First-principles data

We ran DFT (PBEsol) on a (001)-oriented surface of LaIrO4 (lanthanum iridium oxide) (P21/c) (film 3.7 angstroms in thickness) (remark: doubtful: this method may have relaxed the cell to another structure than the given one) and found that its VBM depth below vacuum is 4.55 eV.

We ran HSE06 hybrid DFT on substitutional Zn on the Ag site (Zn_Ag) in AgAuS2 (silver gold sulfide) (P-1) (1/9 substitution) and found that its computed widest DOS gap near the Fermi level EF is 0.995 eV.

We ran DFT (PBEsol) on SnSi3C2Ge2 (Fmm2) and found that its lowest Γ-point phonon frequency excluding acoustic modes (imaginary reported as negative) is 75.59 cm^-1.

When neutral antisite Ge on the Si sublattice (Ge_Si) (site 1 of 8) in SnGe5Si8 (R3m) (42-atom supercell) is calculated with optB88-vdW, the average DOS within approximately ±0.4 eV of the Fermi level is 0.090 states/eV per atom.